Calculated properties

formula; symmetry; case; method; remark; result
monoclinic barium carbonate; -; B_C defect, 1 in every 8 substituted; r²SCAN; -; "net spin moment of the cell 1 μB; largest spin moment on one atom 0.308 μB"
NbWS3Se; P21/m, no. 11; sheet, 1L nanosheet; r2SCAN+D3(BJ); -; density of states within about 0.2 eV of the Fermi level 0.393 states/eV per atom
HfNbTe4; P-3m1, no. 164; neutral V_Nb defect, supercell size: 24 atoms; vdW-DF-cx; -; density of states within about 0.4 eV of the Fermi level 0.475 states/eV per atom
SnGe3S4Se2Te2; Cm; -; r2SCAN+D3(BJ); -; density of states within about 0.4 eV of the Fermi level 0.184 states/eV per atom
Be2H3BO5; P1, no. 1; -; r2SCAN+D3(BJ); -; formation energy -2.1 eV/atom
PbCl2-type europous chloride; -; -; HSE03; -; largest spin moment on one atom 6.936 μB
calcium fluorotitanate(001) surface; Fm-3m, no. 225; 16.5 Å slab; HSE06; -; calculated band gap 6.9 eV
SrScCuSeTe2; Cmcm, no. 63; -; PET-OMat-S (machine-learned potential); -; "shear modulus (Hill average) 26.81 GPa; Young's modulus (Hill average) 67.42 GPa; Poisson's ratio (Hill average) 0.257; longitudinal speed of sound in a polycrystal 3.821 km/s; transverse speed of sound in a polycrystal 2.184 km/s; elastic Debye temperature 243.6 K"
FePt5Zn4; P4/mmm, no. 123; -; PBEsol; -; lowest optical phonon at the zone centre (negative if imaginary) 42.71 cm⁻¹
KCdCO3F; P-6c2, no. 188; N_O defect, 1 in every 18 substituted; HSE06; doubtful: it includes the strain energy of another functional's geometry; substitution energy 4.5 eV
MgMnSi; P4/nmm; neutral Mg vacancy, 24-atom cell, from the pure elements; PBEsol; -; formation energy 2.1 eV
La2Ir3CuAl4; C222; neutral Cu-on-La antisite, 30-atom cell, from the pure elements; HSE06; doubtful: it includes the strain energy of another functional's geometry; formation energy 3.3 eV
Ti4VAl2C3; R3m; N substituting for C (site 2 of 3), 1 in 12; PBEsol; -; substitution energy -2.4 eV
Hf4MoPd3(110) surface; P4/mmm, no. 123; 4.6 Å slab; HSE12s; -; work function 3.9 eV
B3NPAs(010) surface; Cm, no. 8; 4.4 Å slab; HSE06; -; ionization energy 5.6 eV
K2PbSSe; P-1; neutral S-on-Se antisite, 30-atom cell; HSE12s; -; "calculated widest gap near the Fermi level 1.694 eV; calculated gap between filled and empty levels 1.694 eV"